the (10-10) rosiaite-type SrSb2O6 surface (a half-occupied layer of SrO2 termination above Sb, from the bulk band edges) was studied in r2SCAN meta-GGA, where its CBM depth below vacuum equals 3.3 eV. Within r2SCAN meta-GGA, the (11-2) surface of Tm2Al3Si2 (C2/m) (ending in Si over Tm2Al3) is found to have a shift of the outer Si atoms toward the vacuum, relative to the slab midplane of 0.08 angstrom.